Simulation summary

Q: What does r2SCAN+rVV10 give for C11H9AgClN3S (P-1)?
A: The distance to the next valence band is 0.17 eV.

Task: estimate the r2SCAN shifted to the HSE06 gap result for tetragonal MgLiKS2 (I-4m2).
Answer: refractive index at long wavelengths 1.91, electronic permittivity 3.66, refractive index at 589 nm 1.97, birefringence at long wavelengths 0.016, birefringence at 589 nm 0.017 and Abbe number 23

Q: What does r2SCAN+U give for trigonal TaCrLaO6 (P-31c)?
A: The volume is 13.2 Å³ per atom.

Q: What does DFT-r2SCAN give for monoclinic HfPu2UN4 (P2/m)?
A: The magnetic moment is 1.21 μB per atom.

Q: What does r2SCAN+rVV10 give for monoclinic C8H8OS2 (P2_1)?
A: The formation energy is -0.10 eV per atom.

When Li0.5Fe2Cr0.5O4 (alloy, spinel) is measured, the saturation moment per atom is 0.231 μB (0 K).
Task: estimate the r2SCAN+U result for LiFe4CrO8 (C2/m).
Answer: magnetisation 0.24 T

Q: What does DFT-r2SCAN give for SrMnIrSi2 (I-4m2)?
A: The field gradient Vzz (Sr) is -4.06 ×10²¹ V/m², the field gradient's asymmetry (Sr) is 0.00, the quadrupole coupling size (Sr) is 29.9 MHz, the highest NQR line (Sr) is 4.99 MHz, the field gradient Vzz (Mn) is 0.53 ×10²¹ V/m² and the field gradient's asymmetry (Mn) is 0.00.

Task: estimate the DFT-r2SCAN result for orthorhombic Al2In3Sr3 (Cmcm).
Answer: bulk modulus 40 GPa